r2SCAN meta-GGA predicts that Br replacing O (Br_O) (site 1 of 4) in orthorhombic tantalum vanadium oxide (TaVO5) (#62) (1 in 20) has a substitutional energy of 3.21 eV.
rVV10 gives Ir replacing In (Ir_In) in β-InSe (1 in 16) (remark: doubtful) a substitutional energy of 2.39 eV.
r2SCAN-L gives Se substituting for S (site 7 of 7) in W4S7Te (Pm) (1 in 28) (remark: doubtful: it includes the strain energy of another functional's geometry) a substitutional energy of 0.48 eV.
PET-OMat-S (machine-learned potential) gives Os replacing Fe (Os_Fe) in tetragonal intermetallic FeAl3 (#136) (1 in 8) a substitutional energy of -0.22 eV.
MACE-MPA-0 (machine-learned potential) predicts that Co replacing Ag (Co_Ag) (next to 4 Ag, 5 Al and 4 Cu) in tetragonal intermetallic Ag3CuAl3 (#107) (1 in 15) has a substitutional energy of -0.17 eV.
PET-OMat-S (machine-learned potential) predicts that In replacing Ag (In_Ag) in orthorhombic intermetallic Au2Ag (#70) (1 in 8) has a substitutional energy of -0.36 eV.
SevenNet-l3i5 (machine-learned potential) predicts that Zn replacing In (Zn_In) (site 3 of 4) in orthorhombic In4AlP4As (#44) (1 in 12) has a substitutional energy of -0.12 eV.
HSE06 hybrid DFT gives S replacing Se (S_Se) (3-fold site) in monoclinic cesium barium cadmium selenide (Cs2BaCd2Se4) (#12) (1 in 12) a substitutional energy of 0.10 eV.
DFT (PBEsol) predicts that Au replacing Zn (Au_Zn) (site 2 of 3) in orthorhombic intermetallic BaZn5 (#63) (1 in 20) has a substitutional energy of -0.51 eV.
r2SCAN meta-GGA gives Sb replacing As (Sb_As) in chalcopyrite ZnSiAs2 (1 in 16) a substitutional energy of 0.77 eV.
DFT-LDA gives Cd replacing Tl (Cd_Tl) in rhombohedral potassium thallium iodide (KTlI2) (#166) (1 in 7) a substitutional energy of 1.44 eV.
DFT (PBEsol) gives Pb replacing Sn (Pb_Sn) in orthorhombic strontium tin oxide (SrSnO3) (#63) (1 in 6) a substitutional energy of 2.51 eV.
DFT (PBEsol) predicts that Lu replacing Mo (Lu_Mo) in beta-MoGe2 (1 in 9) has a substitutional energy of 0.20 eV.
MS1 gives Au replacing Hg (Au_Hg) in monoclinic Ag2HgSnSSe3 (#8) (1 in 4) (remark: doubtful: it includes the strain energy of another functional's geometry) a substitutional energy of 1.03 eV.
DFT-LDA predicts that Bi replacing Ge (Bi_Ge) in orthorhombic rubidium cadmium germanide (Rb2CdGe) (#63) (1 in 8) (remark: doubtful: it includes the strain energy of another functional's geometry) has a substitutional energy of -0.66 eV.
r2SCAN meta-GGA gives Ni replacing Pd (Ni_Pd) in L12 Pd3Sn (#221) (1 in 24) a substitutional energy of 0.74 eV.